Calculated properties

HSE06 fit to orders run on InMoO₃ (indium molybdenum oxide) (#161), transition: either finished: paramagnetic Curie temperature θ_p by energy-mapping analysis with HSE06 = -50 K